Computed values

Al substituting for Rh at the Σ5 (310)[001] symmetric tilt grain boundary in CsCl-type RhAl, substituting on the most compressed Rh site, one antisite atom per 0.84 nm²; DFT-r2SCAN (remark: not checked against measurements); solute segregation energy, referenced to a substitutional site in bulk RhAl (negative values favour segregation): -0.34 eV